crystal, symmetry, case, theory, remark, defect formation energy [eV]
Ca2MnO7V, "Cm, #8", "point defect Ca(i) (q = 0), vs. pure elements, 33 atoms/cell", optB88-vdW, doubtful: it includes the strain energy of another functional's geometry, -3.74
Ga6Al2As3Sb5, Pm, "neutral Sb-on-Al antisite (next to 3 As and 1 Sb), 32-atom cell, from the pure elements", DFT (r2SCAN), doubtful: it includes the strain energy of another functional's geometry, 2.44
YRhPtSi2, I-4m2, "neutral Rh-on-Pt antisite, 25-atom cell, from the pure elements", BEEF-vdW, doubtful: it includes the strain energy of another functional's geometry, -0.29
Ge11Si, "R3, #146", "point defect V(Ge) (q = 0) (site 3 of 7), Si-rich limit, 48-atom supercell", SevenNet-0 (machine-learned potential), -, 1.35
Ni6SnY12, "Im-3, #204", "point defect Sn(Ni) (q = 0), vs. pure elements, 38 atoms/cell", DFT (r2SCAN), -, -0.24
Ge2Se10Sn3, "P-1, #2", "point defect Sn(i) (q = 0), vs. pure elements, 30 atoms/cell", SG4, doubtful: it includes the strain energy of another functional's geometry, -0.76
Mo3NbS7Se, "Cm, #8", "point defect V(S) (q = 0) (site 2 of 7), vs. pure elements, 24 atoms/cell", MACE-MPA-0 (machine-learned potential), doubtful: it includes the strain energy of another functional's geometry, 2.47
Al4Co2PtRu, "R-3m, #166", "point defect V(Co) (q = 0), vs. pure elements, 32 atoms/cell", MACE-MPA-0 (machine-learned potential), -, 0.79
CHf4N4Ti, "I4/m, #87", "point defect C(N) (q = 0), vs. pure elements, 30 atoms/cell", SevenNet-0 (machine-learned potential), -, 1.51
Ba3Cr2O9Zr, "P-3m1, #164", "point defect H(i) (q = 0), vs. pure elements, 30 atoms/cell", SOGGA, doubtful: it includes the strain energy of another functional's geometry, 2.49
MgPb3Sn2Te6, "P-1, #2", "point defect V(Te) (q = 0) (next to 3 Pb and 3 Sn), vs. pure elements, 36 atoms/cell", optB86b-vdW, doubtful: it includes the strain energy of another functional's geometry, 2.21
Bi2InSr, "P4/mmm, #123", "point defect In(i) (q = 0), vs. pure elements, 32 atoms/cell", MACE-MPA-0 (machine-learned potential), -, 0.57